Calculated properties

Compound & Symmetry & Case & Theory & Remark & Result \\
\hline
indium gallium zinc oxide & P2/m & nearest-neighbor N$_{\mathrm{O}}$–N$_{\mathrm{O}}$ pair, Ga and Zn ordered in rows, charge +2, spin 1, on the O site with 2 Ga and 2 Zn at a mean 1.99 Å and the O site with 3 In and 1 Zn at a mean 2.12 Å, about C1 symmetry, nucleus: Zn with 3 O at 1.89 to 2.02 Å and 2 N at 2.01 to 2.19 Å, 2.01 Å from the atom with the most spin & HSE06 & the ground state is unsure & ⁶⁷Zn electric quadrupole coupling e²qQ/h -29.5 MHz; nuclear quadrupole coupling asymmetry η 0.85; N↑ − N↓ in the atom's Voronoi cell 0.037 electrons; PAW-sphere s spin population of the atom -0.006 electrons; integrated p spin density inside the atomic PAW sphere 0.002 electrons; integrated d spin density inside the atomic PAW sphere 0.032 electrons \\
wurtzite zinc(II) oxide & P6$_3$mc & point defect Pb$_{\mathrm{Zn}}$, charge +1, spin 1/2, about C3v symmetry, nucleus: Zn with 4 O at 1.96 to 2.02 Å, 5.19 Å from the atom with the most spin & PBEsol on HSE06 geometries & - & ⁶⁷Zn electric quadrupole coupling e²qQ/h 7.71 MHz; N↑ − N↓ in the atom's Voronoi cell 0.002 electrons \\
diamond cubic elemental silicon & - & nearest-neighbor Pt$_{\mathrm{Si}}$–Zn$_{\mathrm{Si}}$ pair, charge -1, spin 1/2, about Cs symmetry, nucleus: Zn with 3 Si at 2.35 to 2.37 Å and 1 Pt at 2.54 Å, part of the defect, 2.54 Å from the atom with the most spin & PBEsol on HSE06 geometries & sensitive to the k-mesh & ⁶⁷Zn electric quadrupole coupling e²qQ/h 32.6 MHz; N↑ − N↓ in the atom's Voronoi cell 0.013 electrons \\
wurtzite AlN & P63mc & Zn on Al's site next to Zn on Al's site, charge +1, spin 3/2, about Cs symmetry, nucleus: Zn with 4 N at 1.93 to 2.17 Å, part of the defect, 2.17 Å from the atom with the most spin, mean of 2 alike & HSE06 & - & ⁶⁷Zn electric quadrupole coupling e²qQ/h 39.4 MHz; nuclear quadrupole coupling asymmetry η 0.89; N↑ − N↓ in the atom's Voronoi cell 0.088 electrons; PAW-sphere s spin population of the atom -0.024 electrons; integrated p spin density inside the atomic PAW sphere 0.040 electrons; integrated d spin density inside the atomic PAW sphere 0.085 electrons \\
rutile stannic oxide & - & nearest-neighbor N$_{\mathrm{O}}$–Zn$_{\mathrm{Sn}}$ pair, charge 0, spin 1/2, about C1 symmetry, nucleus: Zn with 5 O at 1.92 to 2.22 Å, part of the defect, 2.46 Å from the atom with the most spin & PBEsol on HSE06 geometries & - & ⁶⁷Zn electric quadrupole coupling e²qQ/h 16.7 MHz; N↑ − N↓ in the atom's Voronoi cell 0.026 electrons \\
zinc-blende gallium(III) arsenide & - & nearest-neighbor Si$_{\mathrm{As}}$–Zn$_{\mathrm{Ga}}$ pair, charge -1, spin 1/2, about C3v symmetry, nucleus: Zn with 3 As at 2.43 Å and 1 Si at 2.55 Å, part of the defect, 2.55 Å from the atom with the most spin & r2SCAN on HSE06 geometries & - & ⁶⁷Zn electric quadrupole coupling e²qQ/h 16.1 MHz; N↑ − N↓ in the atom's Voronoi cell 0.128 electrons \\
alpha-aluminium oxide & R$\bar{3}$c & nearest-neighbor Zn$_{\mathrm{Al}}$–Zr$_{\mathrm{Al}}$ pair, charge -1, spin 1/2, about C1 symmetry, nucleus: Zn with 6 O at 1.91 to 2.24 Å, part of the defect, 2.82 Å from the atom with the most spin & HSE06 & - & ⁶⁷Zn electric quadrupole coupling e²qQ/h 17.8 MHz; nuclear quadrupole coupling asymmetry η 0.55; N↑ − N↓ in the atom's Voronoi cell 0.006 electrons; integrated d spin density inside the atomic PAW sphere 0.001 electrons \\